DFT results

We ran HSE06 with spin-orbit coupling where it matters, at 300 K on MgSn2O5 (space group Cmcm) (carriers: holes) and found that its hole density-of-states effective mass (HSE06) is 4.36 m0.
When IrSbS (space group Pca2_1, No. 29) is calculated with HSE06 with spin-orbit coupling where it matters, at 300 K, the hole density-of-states effective mass (HSE06) is 1.55 m0.
When MgZnSi2P4 (space group I-4) is calculated with HSE06 with spin-orbit coupling where it matters, at 300 K, the hole density-of-states effective mass (HSE06) is 0.52 m0.
We ran HSE06 with spin-orbit coupling where it matters, at 300 K on chalcopyrite BeSnAs2 (space group I-42d, No. 122) and found that its hole density-of-states effective mass (HSE06) is 0.29 m0.
We ran HSE06 with spin-orbit coupling where it matters, at 300 K on PbDyCuSe3 (space group Pnma, No. 62) (remark: without spin-orbit coupling) and found that its hole density-of-states effective mass (HSE06) is 2.20 m0.
We ran HSE06 with spin-orbit coupling where it matters, at 300 K on Ag2SnTeSe2 (space group Cmc21) and found that its hole density-of-states effective mass (HSE06) is 0.62 m0.
When CdZnTe2 (space group P-4m2, No. 115) is calculated with HSE06 with spin-orbit coupling where it matters, at 300 K, the hole density-of-states effective mass (HSE06) is 0.39 m0.
We ran HSE06 with spin-orbit coupling where it matters, at 300 K on Al8SbAs7 (space group F-43m) and found that its hole density-of-states effective mass (HSE06) is 0.79 m0.
We ran HSE06 with spin-orbit coupling where it matters, at 300 K on CuGa2AsS2 (space group I-4m2) and found that its hole density-of-states effective mass (HSE06) is 0.77 m0.
We ran HSE06 with spin-orbit coupling where it matters, at 300 K on SrCuSeF (space group P4/nmm, No. 129) and found that its hole density-of-states effective mass (HSE06) is 1.65 m0.
When Cu2ZnSiTe2S2 (space group C2) (carriers: holes) is calculated with HSE06 with spin-orbit coupling where it matters, at 300 K, the hole density-of-states effective mass (HSE06) is 0.61 m0.
We ran HSE06 with spin-orbit coupling where it matters, at 300 K on chalcopyrite magnesium silicon arsenide (space group I-42d, No. 122) and found that its hole density-of-states effective mass (HSE06) is 0.36 m0.
When SrMg2Ga2N4 (space group P4/m, No. 83) (carriers: holes) is calculated with HSE06 with spin-orbit coupling where it matters, at 300 K, the hole density-of-states effective mass (HSE06) is 3.45 m0.
We ran HSE06 with spin-orbit coupling where it matters, at 300 K on SrSnS3 (space group Pnma, No. 62) and found that its hole density-of-states effective mass (HSE06) is 3.21 m0.
When Au2Al2Te3Se (space group C2) is calculated with HSE06 with spin-orbit coupling where it matters, at 300 K, the hole density-of-states effective mass (HSE06) is 0.36 m0.
When Cu2GaBSe4 (space group I-4, No. 82) is calculated with HSE06 with spin-orbit coupling where it matters, at 300 K, the hole density-of-states effective mass (HSE06) is 0.75 m0.